PBE+U predicts that rhombohedral BiMn₂O₆Sc (R3, No. 146) has a net magnetic moment μ of 0.80 μB/atom.
PBEsol gives Co2Si (I4/mmm) a net magnetic moment μ of 0.48 μB/atom.
r²SCAN+rVV10 gives orthorhombic CoFe₂Pt (Pmmm, No. 47) a net magnetic moment μ of 2.01 μB/atom.
optB88-vdW gives Sr2IrNiO6 (I4/m) a net magnetic moment μ of 0.43 μB/atom.
PBE gives rhombohedral C₅Ti₂V₆ (R3̄m, No. 166) a net magnetic moment μ of 0.00 μB/atom.
PBE+D3(BJ) predicts that trigonal Re₂S₃Te (P3m1, No. 156) has a net magnetic moment μ of 0.09 μB/atom.
PBE+D3(BJ) gives orthorhombic ClCuPV (Fmm2, No. 42) (remark: not the ground state) a net magnetic moment μ of 0.00 μB/atom.
PBE predicts that orthorhombic CrNbO₄ (Cmmm, No. 65) has a net magnetic moment μ of 0.50 μB/atom.
PBE+U gives orthorhombic O₆Pb₂SbV (Amm2, No. 38) a net magnetic moment μ of 0.18 μB/atom.
optB88-vdW predicts that trigonal AgCo (P3m1, No. 156) (biaxially strained by -1.5% in the (0001) plane, cell otherwise fixed) has a net magnetic moment μ of 0.81 μB/atom.
TPSS gives rutile O₂V (P4₂/mnm, No. 136) (under uniaxial strain of -3.6% in the [001] direction) a net magnetic moment μ of 0.33 μB/atom.
When unstrained MnNiO3 (R-3) is measured, the saturation moment per atom is 0.088 μB (298 K, room temperature, not ground state). PBEsol gives ilmenite-type MnNiO₃ (R3̄, No. 148) (+0.8% (0001) biaxial strain) a net magnetic moment μ of 0.20 μB/atom.
LDA predicts that MnHfO3 (R3c) (remark: not the ground state) has a net magnetic moment μ of 1.00 μB/atom.
r2SCAN gives orthorhombic Na₆NiO₄ (Cmc2₁, No. 36) a net magnetic moment μ of 0.18 μB/atom.
r2SCAN gives SbVS4 (P3m1) (-3% biaxial strain in the (0001) plane) a net magnetic moment μ of 0.17 μB/atom.
AM05 predicts that rhombohedral CoIr (R3̄m, No. 166) (under uniaxial strain of -0.8% in the [112̄0] direction) (remark: not the ground state) has a net magnetic moment μ of 0.71 μB/atom.
LDA predicts that trigonal F₁₂SnTl₄V (P3̄m1, No. 164) has a net magnetic moment μ of 0.06 μB/atom.
TPSS gives TiAu (Pm-3m) (on the lattice of TiPt) (remark: doubtful) a net magnetic moment μ of 0.39 μB/atom.
B3LYP predicts that orthorhombic Cd₃MnTe₄ (Pmm2, No. 25) (biaxially strained by +4.5% in the (001) plane, cell otherwise fixed) has a net magnetic moment μ of 0.00 μB/atom.
LDA gives monoclinic Cu₂Ni₂Ru (C2/m, No. 12) (+3% (100) biaxial strain) a net magnetic moment μ of 0.13 μB/atom.
PBE+U predicts that TiMn3Ag2O8 (Cmc21) has a net magnetic moment μ of 0.79 μB/atom.
r2SCAN gives triclinic Cd₃Mn₂O₅ (P1̄, No. 2) a net magnetic moment μ of 0.00 μB/atom.
PBEsol gives MnNi3F8 (P2/m) (-1.6% biaxial strain in the (001) plane) a net magnetic moment μ of 0.25 μB/atom.
In the lab, Co (P63/mmc) shows a saturation moment per atom of 1.7 μB (hcp). WC predicts that hcp Co has a net magnetic moment μ of 1.56 μB/atom.
PW91 predicts that monoclinic CrCuO₂ (C2/m, No. 12) (+0.5% (001) biaxial strain) has a net magnetic moment μ of 0.00 μB/atom.
PBEsol predicts that Ni3TeO6 (R3) (-3% biaxial strain in the (0001) plane) has a net magnetic moment μ of 0.20 μB/atom.
Experiment gives unstrained MnPdSb (C1b, F-43m) a saturation moment per atom of 1.32 μB. PBE gives cubic MnPdSb (F4̄3m, No. 216) (fixed NiMnSb cell) a net magnetic moment μ of 1.33 μB/atom.
MS2 gives NiAs-type CrSb (P63/mmc) a net magnetic moment μ of 1.41 μB/atom.
RPBE predicts that cubic AlCoMoTi (F4̄3m, No. 216) has a net magnetic moment μ of 0.75 μB/atom.
PW91 gives tetragonal CoMnNi₃Pd₃ (P4̄m2, No. 115) (-3% (001) biaxial strain) a net magnetic moment μ of 1.08 μB/atom.
PBEsol+U gives a two-dimensional structure of NiO₆V₂ (biaxial in-plane strain ε = +1%) a net magnetic moment μ of 0.22 μB/atom.
PBE+U predicts that orthorhombic F₅GaMn (Cmcm, No. 63) has a net magnetic moment μ of 0.00 μB/atom.